[HSE06 ΔSCF on r2SCAN+rVV10 geometries] clean Ge(100)-p(2×2) surface with asymmetric dimers, C atom (bonded to H and 2 C; one of 3 alike) of intact adsorbed pyridine, surface coverage 0.78 nm⁻² (remark: not checked against measurements; less sure, as electrons probably drifted into a level that the hole pulls down): ΔEB(C 1s) vs. C bonded to H and 2 C in pyridine gas, averaged over 3 such atoms = -0.39 eV